DFT results

PBEsol ΔSCF on r2SCAN+rVV10 geometries predicts that a surface Si atom (bonded to 2 O and C, and to O of the adsorbate; 0.1 Å below the adsorbate-free surface's top heavy atom) beside intact adsorbed OH on SiO₂ (amorphous, Si-CH₃ coverage 4.1 nm⁻²) (adsorbed at an areal density of 0.69/nm²) (remark: its lab check passed, but had no case like this; one small patch, and a learned potential made the glass; at best metastable, as a reacted form is lower; a bond of the surface opens) has a binding energy E_b of the silicon 2p3/2 level with respect to the vacuum level of the surface without adsorbates (calibrated to one measured line) of 107.02 eV and a Si 2p3/2 CLS relative to the substrate component of -0.82 eV.
PBEsol ΔSCF on r2SCAN+rVV10 geometries gives a surface Si atom (bonded to 3 Ge, and to F of the adsorbate; 2.7 Å below the adsorbate-free surface's top heavy atom) beside reacted ClF3 (split into Cl (on Si) and 3 × F (on Si)) on Si0.5Ge0.5(100), with OH on each dimer's Si and H on its Ge, on alternate sides of the row (coverage 0.82 per nm²) (remark: one random arrangement of the alloy; other products may be lower) a binding energy E_b of the silicon 2p3/2 level with respect to the vacuum level of the surface without adsorbates (calibrated to one measured line) of 104.74 eV and a Si 2p3/2 CLS relative to the substrate component of 0.98 eV.
HSE06 ΔSCF on r2SCAN+rVV10 geometries gives a surface Si atom (bonded to 3 N, and to Cl of the adsorbate; 0.3 Å below the adsorbate-free surface's top heavy atom) beside reacted SiHCl3 (split into Cl2HSi (on N and Si) and Cl (on Si)) on bare (0001)-oriented β-Si₃N₄ surface (adsorbed at an areal density of 0.67/nm²) (remark: its lab check passed, but had no case like this; the surface is metastable, as it has a lower form; other products may be lower) a binding energy E_b of the silicon 2p3/2 level with respect to the vacuum level of the surface without adsorbates (calibrated to one measured line) of 107.40 eV and a Si 2p3/2 CLS relative to the substrate component of 0.59 eV.
PBEsol ΔSCF on r2SCAN+rVV10 geometries gives a Si atom (in Cl5Si2; bonded to 2 Cl and Si, and to O of the surface) of the adsorbed product of the step O-H* + Si2Cl6 → O-Si(SiCl3)Cl2* + HCl (SiCl3 = trichlorosilyl) on Ge(100)(2×1) with 0.5 ML OH and 0.5 ML H paired on each dimer, with OH confined to one side of the row (adsorbed at an areal density of 0.78/nm²) (remark: its lab check passed, but had no case like this; the product may have lower forms) a binding energy E_b of the silicon 2p3/2 level with respect to the vacuum level of the surface without adsorbates (calibrated to one measured line) of 107.09 eV.
RPBE ΔSCF on r2SCAN+rVV10 geometries predicts that a surface Si atom (bonded to 3 Co and Si, and to I and Ti of the adsorbate; level with the adsorbate-free surface's top heavy atom) beside intact adsorbed TiI4 on bare CoSi2(111), ending in a Si-Co-Si trilayer (coverage 0.91 per nm²) (remark: its lab check passed, but had no case like this; partly dissociated, with a bond stretched by over 18%; at best metastable, as a reacted form is lower) has a Si 2p3/2 core-level binding energy relative to E_F (calibrated against one experimental peak) of 99.29 eV and a Si 2p3/2 CLS relative to the substrate component of -0.21 eV.
HSE06 ΔSCF on r2SCAN+rVV10 geometries predicts that a surface Si atom (bonded to H and 3 Si; 1.3 Å below the adsorbate-free surface's top heavy atom) beside reacted acetylacetone (enol) (split into C5H7O2 (on Si) and H (on Si)) on Si(111)-2×2 with adatoms plus rest atoms, clean (adsorbed at an areal density of 0.65/nm²) (remark: the real surface's full reconstruction is left out; other products may be lower) has a binding energy E_b of the silicon 2p3/2 level with respect to the vacuum level of the surface without adsorbates (calibrated to one measured line) of 104.12 eV and a Si 2p3/2 CLS relative to the substrate component of 0.02 eV.